compound	space group	system	theory	remark	result	lab value
NaLaFeWO6	P21	-	r2SCAN+rVV10	-	density of states N(E) averaged over approximately E_F ± 0.4 eV 0.144 states/eV per atom; spin polarisation near the Fermi level -99.88 %; largest on-site spin moment 3.602 μB	-
MnB	Cmcm	-	DFT-LDA	-	density of states N(E) averaged over approximately E_F ± 0.4 eV 0.750 states/eV per atom; spin polarisation near the Fermi level 28.52 %; largest on-site spin moment 1.651 μB	-
UIn3	Pm-3m	-	HSE06 hybrid DFT	-	density of states N(E) averaged over approximately E_F ± 0.4 eV 0.333 states/eV per atom; largest on-site spin moment 2.573 μB	ordered moment 1 μB (AuCu3 type, for U, neutron diffraction or Mössbauer)
HfZrNb2N4	P3m1, trigonal	-	HSE06 hybrid DFT	-	density of states N(E) averaged over approximately E_F ± 0.4 eV 0.178 states/eV per atom	-
Sn3Ge2Si	Pmm2, orthorhombic	-	GGA-PBEsol	-	density of states N(E) averaged over approximately E_F ± 0.4 eV 0.120 states/eV per atom	-
Co2Al5	P63/mmc	Hg substituting for Al (next to 6 Al and 6 Co), 1 in 20	r2SCAN meta-GGA	-	density of states N(E) averaged over approximately E_F ± 0.4 eV 0.333 states/eV per atom	-
CaSc2Pd2	P4/mbm, tetragonal	neutral H interstitial defect, 30-atom supercell	DFT-LDA	-	density of states N(E) averaged over approximately E_F ± 0.4 eV 0.826 states/eV per atom	-
Pt2ZnGa2	P-3m1, trigonal	-	r2SCAN meta-GGA	-	density of states N(E) averaged over approximately E_F ± 0.4 eV 0.291 states/eV per atom	-
TaRh	P4/nmm, tetragonal	neutral vacant Rh site, 32-atom supercell	HSE03	-	density of states N(E) averaged over approximately E_F ± 0.4 eV 0.669 states/eV per atom	-
Mg6LaCu2	P4/mmm, tetragonal	-	r2SCAN+rVV10	doubtful: the k-mesh, or the interpolation on it, may be too coarse	density of states N(E) averaged over approximately E_F ± 0.4 eV 0.530 states/eV per atom	-
Hf4TiVN4	Cm	-	DFT-LDA	-	density of states N(E) averaged over approximately E_F ± 0.4 eV 0.460 states/eV per atom	-
Sb2AsTeSe	C2/m, monoclinic	-	DFT-LDA	-	density of states N(E) averaged over approximately E_F ± 0.4 eV 0.210 states/eV per atom	-
FeNbF6	Fm-3m, cubic	neutral Fe on the Nb site, 32-atom supercell	DFT-LDA	-	density of states N(E) averaged over approximately E_F ± 0.4 eV 0.570 states/eV per atom; spin polarisation near the Fermi level -87.91 %; total spin magnetic moment of the cell 19 μB; largest on-site spin moment 3.873 μB	-
InBi	P4/nmm, tetragonal	substitutional Si impurity at the Bi site, with 12.5% silicon	r2SCAN meta-GGA	doubtful: it relaxed to a cell whose proportions differ from the given one's by over 8%	density of states N(E) averaged over approximately E_F ± 0.4 eV 0.397 states/eV per atom	-
BaPbTa2O6	P4/mmm, tetragonal	-	GGA-PBEsol	-	density of states N(E) averaged over approximately E_F ± 0.4 eV 0.338 states/eV per atom	-
CoPt4Ni3Si8	Pm	Zn substituting for Pt (site 1 of 4), 1 in 8	r2SCAN meta-GGA	-	density of states N(E) averaged over approximately E_F ± 0.4 eV 0.266 states/eV per atom	-
Hf2BN	Cmcm, orthorhombic	neutral vacant Hf site (7-fold site), 32-atom supercell	DFT-LDA	-	density of states N(E) averaged over approximately E_F ± 0.4 eV 0.294 states/eV per atom	-
PdTe2	P-3m1	Cu substituting for Pd, 1 in 9	GGA-PBEsol	-	density of states N(E) averaged over approximately E_F ± 0.4 eV 0.466 states/eV per atom	-
V2NbTa2C5	R3m, rhombohedral	neutral vacant vanadium site (site 1 of 2), 40-atom supercell	GGA-PBEsol	-	density of states N(E) averaged over approximately E_F ± 0.4 eV 0.369 states/eV per atom	-
Hf5Sn3	P63/mcm	-	optB88-vdW	-	density of states N(E) averaged over approximately E_F ± 0.4 eV 0.605 states/eV per atom	-
La8AsSe4S3	R-3m, rhombohedral	substitutional Sr impurity at the La site (next to 3 S and 3 Se), 1-in-16 replacement	rMS-RPBEl	-	density of states N(E) averaged over approximately E_F ± 0.4 eV 0.484 states/eV per atom	-
Ru3Sn2S2	R-3m, rhombohedral	neutral H interstitial defect, 28-atom supercell	HISS	-	density of states N(E) averaged over approximately E_F ± 0.4 eV 0.473 states/eV per atom	-
Nb4AlGeC2	P-6m2	-	HSE06 hybrid DFT	-	density of states N(E) averaged over approximately E_F ± 0.4 eV 0.317 states/eV per atom	-
Mo2V2S7Se	P3m1	neutral S vacancy (site 6 of 7), 36-atom cell	HSE06+D3(BJ)	-	density of states N(E) averaged over approximately E_F ± 0.4 eV 0.045 states/eV per atom; spin polarisation near the Fermi level 19.02 %; total spin magnetic moment of the cell 6.032 μB; largest on-site spin moment 1.103 μB	-
Ta3MoZn8	P3m1, trigonal	neutral vacant Zn site (site 4 of 4), 36-atom supercell	GGA-PBEsol	-	density of states N(E) averaged over approximately E_F ± 0.4 eV 0.496 states/eV per atom	-
Ba2Au3Zn4Ge	P-4m2, tetragonal	substitutional Ag impurity at the Au site (5-fold site), with 16.7% silver	BLYP	-	density of states N(E) averaged over approximately E_F ± 0.4 eV 0.452 states/eV per atom	-
Sr4Zn3Si	Pmm2, orthorhombic	substitutional Al impurity at the Zn site (site 1 of 3), 1-in-12 replacement	HSE06 hybrid DFT	-	density of states N(E) averaged over approximately E_F ± 0.4 eV 0.571 states/eV per atom	-
Mg6ZnGa	C2/m	neutral Ga-on-Zn antisite, 32-atom cell	r2SCAN meta-GGA	-	density of states N(E) averaged over approximately E_F ± 0.4 eV 0.369 states/eV per atom	-
Sn2S3Te	Pm	Bi substituting for Sn (site 2 of 4), 1 in 8	rev-vdW-DF2	-	density of states N(E) averaged over approximately E_F ± 0.4 eV 0.235 states/eV per atom	-
La3Pt2NiIn3	P31m	neutral Ni interstitial, 27-atom cell	HISS	doubtful: the average over energy may be far from the value at the Fermi level itself, and can even change the other way	density of states N(E) averaged over approximately E_F ± 0.4 eV 0.488 states/eV per atom	-
In6NPSb4	Pmm2, orthorhombic	substitutional Ge impurity at the Sb site (site 1 of 2), 1-in-8 replacement	AM05	-	density of states N(E) averaged over approximately E_F ± 0.4 eV 0.197 states/eV per atom	-
BaCaIr2N2	P-4m2, tetragonal	neutral Ir self-interstitial, 24-atom supercell	GGA-PBEsol	-	density of states N(E) averaged over approximately E_F ± 0.4 eV 0.327 states/eV per atom	-